With transition-state theory on rev-vdW-DF2//r2SCAN+rVV10, we obtain for the reaction C5H9O2* + H2O → tBuCOOH + OH* at a full inhibitor layer of pivalic acid (bound by tBuCOOH + OH* → C5H9O2* + H2O; 2.8 per nm²) on amorphous SiO2 surface bearing 4.1 OH groups per nm² (1.45 nm² cell, gas at 10 Pa) (remark: r2SCAN+rVV10 missed its lab check on layers' densities and losses; one patch of a glass that a learned potential made; the slab has a lower form) an Arrhenius-form activation energy for release of the gaseous product from the surface at 250 °C of 0.52 eV and a common logarithm of k_des in s⁻¹ for the volatile product at 250 °C of 11.7.
Calculations on the reaction N-H* + SiMe2(C2H4CF3)(NMe2) → N-SiMe2(C2H4CF3)* + HNMe2 (SiMe2(C2H4CF3)(NMe2) = (dimethylamino)dimethyl(3,3,3-trifluoropropyl)silane) on amorphous Si3N4, surface groups: 4.3 NH2/nm² + 4.3 NH/nm² (1.16 nm² cell, gas at 10 Pa) with transition-state theory on r2SCAN+rVV10 (remark: not checked against measurements; its edge-sharing tetrahedra may be unusually reactive; one patch of a glass that a learned potential made; the slab has a lower form) yield an Arrhenius-form activation energy for release of the gaseous product from the surface at 250 °C of 0.32 eV, a lg(A/s⁻¹), desorption of the gaseous product, T = 250 °C of 16.1 and a common logarithm of k_des in s⁻¹ for the volatile product at 250 °C of 13.0.